Simulation summary

[LAK ΔSCF on r2SCAN geometries] TiN(001)/a-HfO₂/TiN(001) MIM structure with 5.2 added oxygen atoms per nm², Hf atom (bonded to 6 O at 1.96 to 2.45 Å; 5.5 Å into the amorphous HfO2 from the electrode's outer plane) in a stack (remark: atoms' shifts narrowly missed their lab check; one small model of the interface; the stack has a lower, rebuilt form; the shift's zero is unsure by a few tenths of an eV; the frozen core made Hf's shifts 21% too large in test molecules): core-level Hf 4f binding-energy shift (relative to the mean line 3 to 5.5 Å from the metal in the amorphous HfO2) = -0.10 eV
[RPBE ΔSCF on r2SCAN+rVV10 geometries] Ru(0001), with a quarter layer of O in hcp hollows (2×2), surface Ru atom (bonded to O and 9 Ru, and to Pt of the adsorbate; 1.1 Å below the adsorbate-free surface's top heavy atom; one of 2 alike) beside the adsorbed product of the step Pt(MeCp)Me3 → Pt(MeCp)Me2* + Me*, coverage 0.99 per nm² (remark: its lab check passed, but had no case like this; the product may have lower forms): core-level Ru 3d5/2 binding energy (from the Fermi level, calibrated to one measured line) = 280.18 eV, core-level Ru 3d5/2 binding-energy shift (relative to the substrate's own line) = 0.18 eV
[CCSD(T)//ωB97X-D3(BJ)] the gas-phase oxidative addition RhH(CO)3 + SiH4 → RhH2(SiH3)(CO)3 (remark: the same calculation in ωB97M-V missed its lab check on transition metals' reaction enthalpies): reaction enthalpy at 298 K = -59.5 kJ/mol
[r2SCAN+rVV10] nitrogen-doped polar orthorhombic Hf₀.₅Zr₀.₅O₂ (space group Pca2_1), N on 3.12% of anion sites, compensating V_O on 1.56% of O sites, stress-free cell, one SQS of composition Hf₁₆Zr₁₆O₆₁N₂, uniform +P to -P reversal, polar ↔ spacer layers (remark: this method missed its lab check; real films switch at far lower fields): intrinsic coercive field from the path's steepest slope (forward) = 12.5 MV/cm, intrinsic coercive field from the path's steepest slope (backward) = 9.0 MV/cm
[DD-PBE0 on HSE06 geometries] Si, scandium on a lattice site (Sc_Si), charge 0, spin 1/2, about Cs symmetry, nucleus: Sc with 4 Si at 2.61 to 2.67 Å, part of the defect, 2.67 Å from the atom with the most spin (remark: sensitive to the k-mesh): net spin on the atom (in its Voronoi cell) = 0.176 electrons
[r2SCAN] Os (P6₃/mmc), free-standing [2-1-10] nanowire (d = 0.96 nm), resolved by projection on spheres around the atoms, axial current, 300 K, 14 atoms in the 1D unit cell (remark: magnetic here, unlike the bulk, perhaps spuriously; functionals differ widely on its moments; another spin state competes): share of the ballistic conductance (on the undercoordinated atoms) = 80.0 %
[r2SCAN on r2SCAN+rVV10 geometries] amorphous Al₂O₃ surface with F at an areal density of 7.2 atoms/nm², intact adsorbed BF3, surface coverage 0.90 nm⁻² (remark: one small patch, and a learned potential made the glass; the surface is metastable, as it has a lower form; a bond of the surface opens): shift of the vacuum level by the adsorbate (relative to the adsorbate-free surface) = 0.65 eV
[r2SCAN with HSE06 band edges] m-ZrO₂, nickel-on-zirconium substitution (Ni_Zr), μi = μi(pure element) for every species (remark: not checked against measurements): formation energy with Fermi level in mid gap = 8.79 eV, most stable charge with Fermi level in mid gap = -2 e
[r2SCAN+rVV10] cubic zinc-blende GaN with 6.25% of the cations substituted by Zn and 2.08% by Mo, zero stress, one Ga₄₄Zn₃MoN₄₈ special quasirandom structure (SQS): mean Bader charge of Ga = 1.65 e, mean Bader charge of Zn = 1.10 e, mean Bader charge of Mo = 2.25 e, mean Bader charge of N = -1.63 e
[ωB97X-D3(BJ)] the product complex of the gas-phase reaction CH3CH2SH + Si(OCH3)(OSiH3)3 → Si(OH)(OSiH3)3 + CH3CH2SCH3, singlet; second reactant: a molecular model of a methoxy group; surface modeled: silica: H-S distance (bond that the reaction breaks) = 2.25 Å, H-S Mayer bond order (bond that the reaction breaks) = 0.14, C-O distance (bond that the reaction breaks) = 3.71 Å, C-O Mayer bond order (bond that the reaction breaks) = 0.00, H-O distance (bond that the reaction forms) = 0.98 Å, H-O Mayer bond order (bond that the reaction forms) = 0.86
[r2SCAN] amorphous Ga-Zn mixed oxide with a molar Ga-to-Zn ratio of 1:1, O atom (bonded to 3 Zn at 1.87 to 1.89 Å), sample 1, generated by quenching, no defect introduced (remark: such values missed their lab check; a learned potential made the glass): quadrupole coupling C_Q of ¹⁷O = 4.13 MHz, field-gradient asymmetry η = 0.38
[r2SCAN+rVV10] polar Pca2₁ Hf₀.₅Zr₀.₅O₂ containing Sc on 6.25% of cation sites together with compensating O-site vacancies on 1.56% of O sites, stress-free, one Hf₁₅Zr₁₅Sc₂O₆₃ SQS, monodomain, 1 = long axis, 3 = polarization direction with fluorite as the nonpolar reference (remark: not checked against measurements): piezoelectric constant e33 = -1.32 C/m², piezoelectric constant e31 = -1.31 C/m², piezoelectric constant e32 = -1.51 C/m², piezoelectric constant e15 = -0.19 C/m², piezoelectric constant e24 = 0.67 C/m²
[LAK on r2SCAN geometries] amorphous multicomponent oxide with In, Ga and Zn cations in a mole ratio of 1:4:1, O atom (neighbours Ga at 1.83 Å (which has 3 O), Ga at 1.86 Å (4 O), Zn at 1.98 Å (4 O); 3.03 Å from the defect) at an O vacancy holding two H (charge +1; as H2; the missing O was bonded to 3 Ga; nearest metals Ga at 1.9 Å, Ga at 2.4 Å, Ga at 2.8 Å, Ga at 3.0 Å and Ga at 3.2 Å) (remark: a learned potential made the glass; this form is never the stable one in HSE06): net s spin on the atom (in its PAW sphere) = 0.007 electrons, net p spin on the atom (in its PAW sphere) = 0.056 electrons
[rev-vdW-DF2] scission of surface-bound CHNC into surface-bound CH and CN on Ir(111) (remark: not checked against measurements): reaction energy (each species adsorbed separately) = -0.62 eV
[rev-vdW-DF2] reaction step from Al(CH₃)₃Cl* and MoCl₃* to Al(CH₃)₂Cl* and Mo(CH₃)Cl₃* on the Mo(111) facet (remark: this method missed its lab check; the barrier may be far too high, as the path may not begin at the reactant's lowest pose; only an estimate, as no saddle converged): activation barrier from the separately adsorbed reactants = 2.43 eV
[rev-vdW-DF2] elementary step *SiH₂N(C(CH₃)(NCH(CH₃)₂))(CH(CH₃)₂) → *iPr-amd + *SiH₂ on NiSi(111) (Ni/Si-terminated), iPr-amd: N,N'-diisopropylacetamidinate: N-Si distance in the transition state (breaking bond) = 2.24 Å, magnitude of the transition state's imaginary frequency (rigid slab) = 106 cm-1, net Bader charge on the adsorbate in the transition state = -0.53 e, zero-point correction to the forward barrier = -0.06 eV
[HSE06 ΔSCF on r2SCAN geometries] amorphous In-Zn mixed oxide with a molar In-to-Zn ratio of 1:1, O atom (of a hydroxyl; neighbours In at 2.15 Å (which has 6 O), In at 2.18 Å (6 O), In at 2.54 Å (6 O); H at 0.993 Å; 0.99 Å from the defect) at interstitial H (charge +1; as a hydroxyl; nearest metals In at 2.6 Å, Zn at 2.6 Å, In at 2.7 Å, In at 2.9 Å and In at 3.0 Å) (remark: a learned potential made the glass; includes a lasting rearrangement of the glass; without the cell's charged background, about 0.2 eV higher per unit of positive charge): core-level O 1s binding-energy shift (relative to its element's mean in the defect-free film) = 1.41 eV
[RPBE//rev-vdW-DF2] elementary step HCN* → CH* + N* at the Co/Si-terminated (110) surface of CoSi₂ (remark: not checked against measurements): reaction energy (each species adsorbed separately) = -0.14 eV
[LAK on r2SCAN geometries] amorphous In-Zn oxide (In:Zn = 1:5), Zn atom (bonded to 4 O; 2.99 Å from the defect) at an O vacancy holding one H (charge -1; as H on metal; the missing O was bonded to 1 In and 3 Zn; nearest metals Zn at 1.8 Å, Zn at 2.2 Å, In at 2.3 Å, Zn at 2.5 Å and Zn at 3.1 Å) (remark: such values missed their lab check; a learned potential made the glass; it may ionize in a larger cell; metals trap two of the electrons, and in HSE06 such forms are almost never as stable as charge +1): quadrupole coupling C_Q of ⁶⁷Zn = 26.0 MHz
[r2SCAN+rVV10] TiO₂:Zr (rutile, 1 Zr_Ti in 8 f.u.), film orientation (110), coherent with IrO₂ substrate, space group P1, ideal rutile basis with a ≤ b (remark: not checked against measurements; for one orientation of the dopants): lattice constant a = 4.510 Å, lattice constant b = 4.511 Å, lattice constant c = 3.161 Å, volume per formula unit = 32.15 Å³, largest deviation of a cell angle from 90° = 0.3 degrees
[PBE0-D3(BJ)//ωB97X-D3(BJ)] gas-phase dissociative electron attachment e⁻ + SnMeF3 → SnMeF2⁻ + F (remark: not checked against measurements): thermochemical threshold energy at 0 K = 1.96 eV
[r2SCAN+rVV10] 4H-SiC(000-1) with bilayer-height steps and H termination away from the reaction site, reaction NH3(g) → NH2* + H* (dissociative adsorption; NH2 goes to the Si atom and H to the C atom) at an atom of a step's edge and a top atom bonded to it (bare Si and bare C), A = 2.62 nm² per surface cell: length of the new N-Si bond in the product = 1.72 Å, length of the new H-C bond in the product = 1.10 Å
[ωB97M-V/SMD//B3LYP-D4 with no outer waters] aqueous conversion of [Cd(C5H7O2)(H2O)5]⁺ (pentagonal bipyramidal, singlet, ligand bound by 2 carbonyl O) to [Cd(C5H7O2)(H2O)3]⁺ (trigonal bipyramidal, singlet, ligand bound by 2 carbonyl O), balanced by liquid water; ligand, in any protonation state: acetylacetonate (remark: not checked against measurements): standard Gibbs energy change at 25 °C = -10.0 kJ/mol
[RPBE//r2SCAN+rVV10] initially bare GaN(10-10) surface at HF coverage of 9.1 nm⁻², surface area of 0.99 nm² per cell (remark: a rebuilt layer, which a real surface needn't reach): shift of the vacuum level from the unmodified surface (against the potential deep in the slab) = 0.42 eV
[ωB97M-V//ωB97X-D3(BJ)] the gas-phase dissociative electron attachment e⁻ + PH2(NEt2) → PH(NEt2)⁻ + H (remark: not checked against measurements): thermochemical threshold energy at 0 K = 2.36 eV
[harmonic transition-state theory on optB88-vdW//rev-vdW-DF2] the reaction Rh(cod)(Cp)* → Rh(Cp)* + cod* on Rh(111) precovered with 5.7 NH per nm², 1.57 nm² cell, cod: 1,5-cyclooctadiene (remark: the same calculation in rev-vdW-DF2 missed its lab check on clean surfaces' barriers; DFT didn't follow the whole path; may be too fast, as any rise to the separated fragments isn't counted): log10 of the forward rate constant in s⁻¹ (200 °C) = -9.9, log10 of the forward rate constant in s⁻¹ (300 °C) = -5.8, log10 of the forward rate constant in s⁻¹ (400 °C) = -2.9, log10 of the reaction probability per collision from the gas (300 °C, if the layer doesn't block it) = -13.3
[scalar-relativistic Hartree-Fock] an isolated pair of neutral Ga and Pb atoms, lowest electronic state found, spin-unrestricted (remark: unlike r2SCAN's): net number of unpaired spins (0.35 Å apart) = 1, net number of unpaired spins (2 Å apart) = 3
[transition-state theory on ωB97M-V//PBE0-D3(BJ)] gas-phase reaction Mg(NMe2)2 + NH3 → Mg(NH2)(NMe2) + HNMe2 (remark: not checked against measurements; the saddle lies below the separated products; the reactants first form a complex; the barrier from the reactants' complex may be much higher): log10 of the rate per molecule in s⁻¹ under 100 Pa of the co-reactant (400 °C) = 6.8
[HISS] V_O in amorphous In-Ga-Zn-O (In:Ga:Zn = 2:1:2 at. ratio), EF at CBM, ½O₂ as reference state, 161-atom structure no. 3 (remark: a learned potential made the glass; not checked against measurements): formation energy at the most stable site (charge +2) = 2.94 eV, formation energy at the most stable site (charge 0) = 2.80 eV
[PBEsol on r2SCAN+rVV10 geometries] perovskite CaTiO3 with 6 Sn for Ti in 8 formula units, one quasi-random cell, stress-free, space group P21, pseudocubic axes a ≤ b ≤ c (remark: this method missed its lab check): optical permittivity along a = 4.59, optical permittivity along b = 4.67, optical permittivity along c = 4.64
[r2SCAN on r2SCAN+rVV10 geometries] free-standing (111) slab of cubic (Fm-3m) HfO₂ with 5 cation layers, surface loading of 2 H₂O for every 44 Å² of each face (remark: not checked against measurements; the film left that phase as it relaxed, and what it became depends on the search): excess energy per surface area (mean of both faces, relative to the crystal and free H2O at 0 K) = -0.114 J/m², energy relative to the bulk monoclinic (P21/c) phase and free H2O at 0 K = 201.9 meV per cation
[B2GP-PLYP-D3(BJ)//ωB97X-D3(BJ)] gaseous SI2, name: sulfur diiodide: adiabatic ionization energy = 8.60 eV